Within r2SCAN, Mn at the Σ11 (113)[1-10] symmetric tilt grain boundary in fcc Rh (one solute atom per 0.84 nm²) (remark: this method missed its lab check) is found to have a segregation energy from a substitutional site in bulk Rh (negative if bound) (most stable site) of -0.08 eV.